amorphous indium gallium oxide with an atomic In:Ga ratio of 2:1, Ga atom (bonded to 4 O; 3.94 Å from the defect) at an O vacancy holding two H (charge +2; as one H on metal and a hydroxyl; the missing O was bonded to 3 In and 1 Ga; nearest metals In at 2.1 Å, Ga at 2.1 Å, In at 2.4 Å, In at 2.6 Å and In at 3.3 Å) / HSE06 on r2SCAN geometries (remark: such values missed their lab check; a learned potential made the glass) / ⁷¹Ga quadrupole coupling constant (C_Q) 17.2 MHz
amorphous In-Ga-Zn oxide (In:Ga:Zn = 4:2:3), Ga atom (bonded to 5 O at 1.84 to 2.10 Å), defect-free, quenched sample 2 / HSE06 on r2SCAN geometries (remark: such values missed their lab check; a learned potential made the glass) / ⁷¹Ga quadrupole coupling constant (C_Q) 13.7 MHz
amorphous In-Ga-Zn-O (In:Ga:Zn = 5:1:6), Ga atom (bonded to 5 O; 3.97 Å from the defect) at an O vacancy holding one H (charge +1; as H on metal; the missing O was bonded to 1 In and 3 Zn; nearest metals Zn at 1.8 Å, In at 2.1 Å, Zn at 2.4 Å, Zn at 2.4 Å and In at 3.6 Å) / HSE06 on r2SCAN geometries (remark: such values missed their lab check; a learned potential made the glass) / ⁷¹Ga quadrupole coupling constant (C_Q) -24.2 MHz
amorphous gallium zinc oxide with an atomic Ga:Zn ratio of 5:1, Ga atom (bonded to 4 O; 3.49 Å from the defect) at an O vacancy (charge +2; the missing O was bonded to 1 Ga and 2 Zn; nearest metals Ga at 2.3 Å, Zn at 2.9 Å, Ga at 2.9 Å, Zn at 2.9 Å and Ga at 3.3 Å) / DFT (r2SCAN) (remark: such values missed their lab check; a learned potential made the glass) / ⁷¹Ga quadrupole coupling constant (C_Q) 13.1 MHz / electric field gradient asymmetry parameter 0.64